compound  method  remark  adsorption energy from the free atom (negative if bound) [eV]
adsorbed Os monomer on fully Cl-capped Si(111) (one Cl per topmost Si)  r2SCAN+rVV10  this method missed its lab check on metal adatoms; the adatom is metastable, as it's lower once it enters or rearranges the surface; it lies within the top layers, so is no ordinary adatom  -5.097
a single Ni adatom on monolayer h-BN  HSE06+D3(BJ)//r2SCAN+rVV10  the same calculation in r2SCAN+rVV10 missed its lab check on metal adatoms  -0.213
Mg adatom on bare AlN(10-10)  r2SCAN+rVV10  this method missed its lab check on metal adatoms  -1.534
isolated Pb adatom on a 1T-SnS$_{2}$ monolayer  r2SCAN+rVV10  this method missed its lab check on metal adatoms  -2.257
H monomer on Rh(100)  DFT-PBEsol  not checked against measurements  -3.025
Al monomer on W(100)  RPBE  the same calculation in r2SCAN+rVV10 missed its lab check on metal adatoms  -4.419
a single W adatom on Al(111) with Cu in a quarter of its top layer  RPBE  the same calculation in r2SCAN+rVV10 missed its lab check on metal adatoms; the adatom is metastable, as it's lower once it enters or rearranges the surface; the added element's arrangement is assumed  -3.237
N monomer on Pt(100)  RPBE  not checked against measurements  -4.359
Co monomer on Mo(211)  r2SCAN+rVV10  this method missed its lab check on metal adatoms; functionals disagree on its spin; the slab's magnetism may be an artefact  -4.574
single W adatom on the Cu_0.75Ru_0.25 top layer of Cu(100)  RPBE  the same calculation in r2SCAN+rVV10 missed its lab check on metal adatoms; the adatom is metastable, as it's lower once it enters or rearranges the surface; the slab's magnetism may be an artefact; the added element's arrangement is assumed  -5.132
one niobium atom adsorbed on the bare (001) face of β-phase Mo$_{2}$N  RPBE  the same calculation in r2SCAN+rVV10 missed its lab check on metal adatoms; the adatom is metastable, as it's lower once it enters or rearranges the surface  -4.598
Pb monomer on Au(100)  RPBE  the same calculation in r2SCAN+rVV10 missed its lab check on metal adatoms  -3.205
one indium atom adsorbed on the bare (0001) face of β-phase Si$_{3}$N$_{4}$  rev-vdW-DF2  the same calculation in r2SCAN+rVV10 missed its lab check on metal adatoms; the adatom is metastable, as it's lower once it enters or rearranges the surface; the surface is metastable, as it has a lower form  -2.892
isolated Ni_ad on pseudomorphic Ni_2ML/Ru(0001)  r2SCAN+rVV10  this method missed its lab check on metal adatoms; it's partly embedded in the top layer; the added element's arrangement is assumed  -4.119
B monomer on Ta(100)  RPBE  not checked against measurements  -6.997
Ta/graphene (single adatom) at 3% biaxial tension  DFT-PBEsol  the same calculation in r2SCAN+rVV10 missed its lab check on metal adatoms; a closer site of lower spin may have been missed  -2.593
Au monomer on Os(0001)  RPBE  the same calculation in r2SCAN+rVV10 missed its lab check on metal adatoms  -2.776
Al adatom on bare InAs(110)  HSE06+D3(BJ)//r2SCAN+rVV10  the same calculation in r2SCAN+rVV10 missed its lab check on metal adatoms; the adatom is metastable, as it's lower once it enters or rearranges the surface; the program warned about an electronic state  -2.357
isolated Au adatom on a 1T-HfS$_{2}$ monolayer  HSE06+D3(BJ)//r2SCAN+rVV10  the same calculation in r2SCAN+rVV10 missed its lab check on metal adatoms; the program warned about an electronic state; may depend on the cell and k-mesh  -1.042
individual Mo adatom on the TiN(111) slab whose next-layer N sites are saturated with adsorbed NH  RPBE  the same calculation in r2SCAN+rVV10 missed its lab check on metal adatoms; the adatom is metastable, as it's lower once it enters or rearranges the surface; it has partly or wholly broken a bond of the surface; an idealized termination  -3.660
single Si adatom on 4H-SiC(0001), with one H on each top Si atom  HSE06+D3(BJ)//r2SCAN+rVV10  not checked against measurements; the adatom is metastable, as it's lower once it enters or rearranges the surface; it has partly or wholly broken a bond of the surface  -2.098
Ni/Co(0001) (single adatom, 1.5% biaxial tensile strain)  r2SCAN+rVV10  this method missed its lab check on metal adatoms  -3.788
Rh monomer on Ag(111)  DFT-PBEsol  the same calculation in r2SCAN+rVV10 missed its lab check on metal adatoms  -3.402
Zn adatom on bare MgO(100)  rev-vdW-DF2  the same calculation in r2SCAN+rVV10 missed its lab check on metal adatoms  -0.164
isolated Ti atom on a WS$_{2}$ monolayer under 1.5% in-plane biaxial tensile strain  HSE06+D3(BJ)//r2SCAN+rVV10  the same calculation in r2SCAN+rVV10 missed its lab check on metal adatoms  -1.919
Zn adatom on bare TiC(100)  RPBE  the same calculation in r2SCAN+rVV10 missed its lab check on metal adatoms  -0.045
P monomer on Nb(110)  RPBE  not checked against measurements  -5.197
isolated Bi adatom on a 1T-PtSe$_{2}$ monolayer  HSE06+D3(BJ)//r2SCAN+rVV10  the same calculation in r2SCAN+rVV10 missed its lab check on metal adatoms  -0.847
Fe monomer on Zr(0001)  RPBE  the same calculation in r2SCAN+rVV10 missed its lab check on metal adatoms; the adatom is metastable, as it's lower once it enters or rearranges the surface; the program warned about an electronic state; functionals disagree on its spin; the slab's magnetism may be an artefact  -3.610
a single Sn adatom on bare CoSi2(111), ending in a Si-Co-Si trilayer  r2SCAN+rVV10  this method missed its lab check on metal adatoms  -4.630
Co/Ir(111) (single adatom, 1.5% biaxial tensile strain)  r2SCAN+rVV10  this method missed its lab check on metal adatoms; the program warned about an electronic state  -4.177
Mg monomer on Hf(0001)  DFT-PBEsol  the same calculation in r2SCAN+rVV10 missed its lab check on metal adatoms  -2.061